Calculated properties

formula & space group & case & functional & remark & E_surf [J m⁻²] \\
\hline
Mn4N5Sc & P3m1 & (01-11) face & DFT (r2SCAN) & - & 1.50 \\
Os8Sn3Ti5 & Pm-3m & (210) face & r²SCAN+rVV10 & may be polar & 3.11 \\
C4NaY7 & P-6m2 & (0001) face & DFT (r2SCAN) & - & 0.36 \\
zvyagintsevite (PbPd3) & - & (221) face & DFT (r2SCAN) & - & 1.24 \\
CGa3Nb2Zr3 & P63/mcm & (11-20) face & DFT (r2SCAN) & - & 2.04 \\
Tl2Nb2O7 & Fd-3m & (331) surface & r²SCAN+rVV10 & perhaps lowered by a distortion & 1.02 \\
F2O2S & Fmm2 & (311) face & r²SCAN+rVV10 & - & 0.13 \\
FeOsSiTi & F-43m & (110) face, without spin polarization & DFT (r2SCAN) & - & 2.84 \\
CaHf4O9 & P-1 & (212) face & DFT (r2SCAN) & - & 1.02 \\
GaNiSc2 & Fm-3m & (110) face & DFT (r2SCAN) & - & 1.27 \\
Co2Nb2NiSi3Ti & Pnma & (001) face, without spin polarization & DFT (r2SCAN) & - & 2.92 \\
SbThZr & P4/nmm & (001) face & DFT (r2SCAN) & - & 1.18 \\